Simulation summary

## amorphous SiO2 with 4.1 F per nm², Cl atom (bonded to Zr; one of 4 alike) of intact adsorbed ZrCl4, coverage 0.69 per nm²
r2SCAN+rVV10 results
remark: one small patch, and a learned potential made the glass; the surface is metastable, as it has a lower form
Cl–Zr bond length: 2.32 Å
height h above the top non-H atom of the adsorbate-free slab: 0.9 Å